Calculated properties

Q: What does LDA give for the Y$_3$CuAl$_3$Ge$_2$(10$\bar{1}$0) surface in #189 (film 18.1 angstroms in thickness)?
A: The work function is 3.20 eV.

Q: What does r2SCAN give for a copper-for-gold substitution (site 1 of 3) in La$_2$Au$_4$Ga$_3$Si in #21 (1 out of 12)?
A: The density of states within about 0.4 eV of the Fermi level is 0.468 states/eV per atom.

Task: estimate the r²SCAN+SOC result for a molybdenum-for-tantalum substitution in MgTiTa in #129 (1 out of 8) (remark: doubtful: it includes the strain energy of another functional's geometry).
Answer: substitution energy -0.36 eV

Q: What does PBEsol give for the AgInHfS$_3$(010) surface in #63 (film 7.5 angstroms in thickness)?
A: The mean distance to the nearest neighbour is 2.509 Å, the distance between the film's outermost nuclei is 5.800 Å and the shortest distance between two atoms is 2.376 Å.

Task: estimate the HISS result for a (110) slab of caesium calcium bromide (CsCaBr$_3$) in #63 (film 12.4 angstroms in thickness).
Answer: electron affinity 1.75 eV

Q: What does MACE-MPA-0 (machine-learned potential) give for the Co$_2$GaAl(110) surface in #225 (film 8.0 angstroms in thickness)?
A: The surface energy is 1.78 J/m².

Task: estimate the PBEsol result for a cadmium-for-yttrium substitution (site 1 of 2) in cubic yttrium(III) oxide in #206 (1 out of 16).
Answer: net spin moment of the cell 1 μB and largest spin moment on one atom 0.115 μB

Task: estimate the PBEsol result for the MgHf$_2$Pt$_4$Zn(10$\bar{1}$0) surface in #166 (film 5.2 angstroms in thickness).
Answer: surface energy 1.50 J/m²

Q: What does PET-OMAD-S (machine-learned potential) give for a tungsten-for-molybdenum substitution in Ti$_3$Mo$_3$Al$_2$ in #155 (1 out of 12)?
A: The substitution energy is 0.33 eV.

Q: What does r2SCAN give for the WSTe(110) surface in #216 (film 9.0 angstroms in thickness)?
A: The surface energy is 0.92 J/m².

Q: What does MS-B86bl give for a platinum-for-silver substitution in LaYAg$_2$ in #225 (1 out of 16) (remark: doubtful: it includes the strain energy of another functional's geometry)?
A: The substitution energy is -1.68 eV.

Q: What does r2SCAN give for Pb substituting for Li in Li2VF6 in P42/mnm (1 in 8)?
A: The substitution energy is 2.74 eV.

Task: estimate the r2SCAN result for Ir$_2$In$_3$ in #164.
Answer: volume 19.4 Å³ per atom

Task: estimate the PBEsol result for In$_4$Ga$_4$As$_5$Sb$_3$ in #38.
Answer: shear modulus (Hill average) 28.15 GPa, Young's modulus (Hill average) 72.08 GPa, Poisson's ratio (Hill average) 0.280 and Vickers hardness (empirical estimate) 4.251 GPa

Task: estimate the HISS result for a neutral Pt-on-Mo antisite (site 3 of 5) in WMo5Ir4Pt2 in Pmm2 (48-atom cell).
Answer: density of states within about 0.4 eV of the Fermi level 0.413 states/eV per atom

Q: What does r2SCAN give for YPdAl in Pnma?
A: The density of states within about 0.4 eV of the Fermi level is 0.482 states/eV per atom.

Task: estimate the DD-r²SCANH result for a neutral missing sulfur atom in Ga$_2$SSe$_2$ in #8 (30 atoms/cell) (remark: doubtful).
Answer: theoretical widest gap near the Fermi level 0.821 eV

Task: estimate the HSE06 result for a lanthanum-for-scandium substitution (site 2 of 4) in Sr$_3$Sc$_4$O$_9$ in #146 (1 out of 8).
Answer: theoretical widest gap near the Fermi level 4.998 eV and theoretical gap between filled and empty levels 4.998 eV

Task: estimate the HSE06 result for a (001) surface slab of HfTaSi (film thickness ~7 Å, plane indexed on the ordered lattice, Zr replacing the outermost Hf atoms).
Answer: theoretical band gap 0.00 eV

Task: estimate the LAK result for a neutral Si-on-Nb antisite in NbWGeSi3 in P4mm (24-atom cell).
Answer: density of states within about 0.4 eV of the Fermi level 0.271 states/eV per atom

Q: What does r²SCAN+SOC give for a hafnium-for-zirconium substitution (site 1 of 2) in ZrCo$_3$B$_2$ in #166 (1 out of 6)?
A: The density of states within about 0.4 eV of the Fermi level is 0.490 states/eV per atom.

Task: estimate the PBEsol result for the Pt$_6$Ni$_5$P(010) surface in #71 (film 10.4 angstroms in thickness).
Answer: work function 5.47 eV

Q: What does PBEsol give for a hafnium-for-zirconium substitution (site 1 of 3) in Zr$_5$NbC$_5$ in #12 (1 out of 15) (remark: doubtful: it relaxed to a cell whose proportions differ from the given one's by over 8%)?
A: The density of states within about 0.4 eV of the Fermi level is 0.329 states/eV per atom.

Task: estimate the r²SCAN+SOC result for Ta$_4$GaTe$_2$Se$_2$S$_4$ in #44.
Answer: formation energy -0.92 eV per atom